First-principles data

With HSEsol+SOC, we obtain for the orthorhombic Cs2PdTe2 (010) surface [Immm] (film thickness 12.3 Å) (remark: doubtful: it includes the strain energy of another functional's geometry) a surface energy of 0.34 J m-2.

Calculations on the F(N) defect in trigonal HfZrN [P3m1] (substituted fraction x = 1/9) with mBEEF (remark: doubtful: it includes the strain energy of another functional's geometry) yield an energy of substitution of 0.13 eV.

Calculations on monoclinic zirconium monogermanide [C2/c] with DFT (PBEsol) yield a mean atomic volume of 18.3 A^3/atom.

With DFT (r2SCAN), we obtain for the (110) surface of MgHN [Ama2] (8.8 Å film) an EA of 2.15 eV.